Computed values

Compound	Symmetry	Case	Functional	Calculated direct band gap [eV]
ordered BiSeI0.5Br0.5	Pm	+0.8% uniaxial strain parallel to [001]	r2SCAN+D4	1.800